First-principles data

With r2SCAN ΔSCF on r2SCAN+rVV10 geometries, we obtain for a surface Al atom (bonded to H and 9 Al; level with the adsorbate-free surface's top heavy atom; one of 2 alike) beside the adsorbed product of the step H2 → H* + H* (H2 dissociates at a bond to H) on adsorbate-free Al (111) facet (0.91 nm⁻² coverage) (remark: its lab check passed, but had no case like this; the product may have lower forms) an Al 2p3/2 BE (vs. E_F, one-point calibration to experiment) of 72.76 eV, an Al 2p3/2 chemical shift referenced to the substrate's own Al 2p3/2 line of 0.11 eV, an initial-state part of BE(Al 2p3/2) − BE(substrate Al 2p3/2) of 0.19 eV and a relaxation contribution to the Al 2p3/2 chemical shift with respect to the substrate peak of -0.08 eV.
With r2SCAN ΔSCF on r2SCAN+rVV10 geometries, we obtain for a surface Al atom (bonded to 3 N, and to Co of the adsorbate; level with the adsorbate-free surface's top heavy atom) beside intact adsorbed CoCp(CO)2 on bare AlN(10-10) (coverage 1.08 per nm²) (remark: its lab check passed, but had no case like this; its calibration, in a metal, may not carry over) a BE(Al 2p3/2) relative to E_vac of the surface prior to adsorption (single-line experimental calibration) of 77.79 eV.
With HSE06 ΔSCF on r2SCAN+rVV10 geometries, we obtain for a surface Al atom (bonded to 5 O; 2.4 Å below the adsorbate-free surface's top heavy atom) beside intact adsorbed PH3 on bare a-Al2O3 (0.90 nm⁻² coverage) (remark: its lab check passed, but had no case like this; one small patch, and a learned potential made the glass; its calibration, in a metal, may not carry over) a BE(Al 2p3/2) relative to E_vac of the surface prior to adsorption (single-line experimental calibration) of 80.23 eV.
Calculations on an Al atom (bonded to 3 C, and to N of the surface) of intact adsorbed AlMe3 on β-Si3N4(10-10) termination carrying 4.5 NH2 + 4.5 NH per nm² (0.76 nm⁻² coverage) with HSE06 ΔSCF on r2SCAN+rVV10 geometries (remark: its lab check passed, but had no case like this; its calibration, in a metal, may not carry over) yield a BE(Al 2p3/2) relative to E_vac of the surface prior to adsorption (single-line experimental calibration) of 76.45 eV.